DFT results

| Crystal | Space group | Case | Theory | Remark | Formation energy [eV] |
|---|---|---|---|---|---|
| tetragonal Ge2 Ni1 Pd2 V1 | No. 115 | neutral vanadium vacancy, 24-atom supercell, elemental reference states | HSE06 | doubtful: it includes the strain energy of another functional's geometry | 0.5 |
| monoclinic Si4 Ta1 W1 | No. 12 | neutral B at an interstitial site, 36-atom supercell, elemental reference states | PET-OMat-S (machine-learned potential) | - | 0.9 |
| orthorhombic Hf1 Si2 Ta3 | No. 42 | neutral Hf vacancy, 36-atom supercell, elemental reference states | MS0 | doubtful: it includes the strain energy of another functional's geometry | 3.6 |
| Ti2Al | P-62m | neutral Ti-on-Al antisite, 36-atom cell, Al-rich | SevenNet-l3i5 (machine-learned potential) | - | 0.6 |
| Sc2GaAlN4 | C2/m | neutral Al-on-Sc antisite, 32-atom cell, from the pure elements | r2SCAN+SOC | - | 1.7 |
| InGa3Al2As6 | P1 | neutral Al vacancy, 36-atom cell, from the pure elements | SG4 | doubtful: it includes the strain energy of another functional's geometry | 3.6 |
| orthorhombic Ag14 Ga1 Sn1 | No. 38 | neutral Ag vacancy (site 1 of 7), 32-atom supercell, elemental reference states | LDA | doubtful: it includes the strain energy of another functional's geometry | 1.3 |
| monoclinic In1 N6 Sc4 Y1 | No. 6 | neutral N vacancy (next to 2 In, 3 Sc and 1 Y), 24-atom supercell, elemental reference states | LDA | doubtful: it includes the strain energy of another functional's geometry | 2.6 |
| monoclinic Pd7 Ta1 | No. 12 | neutral Pd vacancy (next to 8 Pd and 4 Ta), 32-atom supercell, Pd-rich conditions | r2SCAN+SOC | doubtful: it includes the strain energy of another functional's geometry | 1.7 |
| orthorhombic Al3 Zn3 Zr2 | No. 47 | neutral Zr on the Zn site (next to 4 Al, 4 Zn and 4 Zr), 32-atom supercell, elemental reference states | r2SCAN+SOC | - | 1.4 |
| trigonal O9 Pb3 Sn2 Ti1 | No. 156 | neutral Sn vacancy (site 1 of 2), 30-atom supercell, elemental reference states | MS1 | doubtful: it includes the strain energy of another functional's geometry | 9.3 |
| hexagonal Al1 C3 Zr4 | No. 194 | neutral native C interstitial, 48-atom supercell, elemental reference states | LDA | doubtful: it includes the strain energy of another functional's geometry | 0.5 |
| tetragonal Mo3 Ta2 | No. 139 | neutral Mo vacancy (14-fold site), 25-atom supercell, Mo-rich conditions | r2SCAN+D3(BJ)+SOC | doubtful: it includes the strain energy of another functional's geometry | 4.4 |
| trigonal Mo1 Nb1 Se1 Te3 | No. 156 | neutral F at an interstitial site, 24-atom supercell, elemental reference states | BEEF-vdW | doubtful: it includes the strain energy of another functional's geometry | -2.0 |
| monoclinic As3 Ga2 In5 Sb4 | No. 8 | neutral Ga vacancy (next to 3 As and 1 Sb), 42-atom supercell, elemental reference states | r2SCAN | doubtful | 2.3 |
| monoclinic Mo2 S6 W1 | No. 8 | neutral S vacancy (site 2 of 4), 36-atom supercell, elemental reference states | rVV10 | - | 3.0 |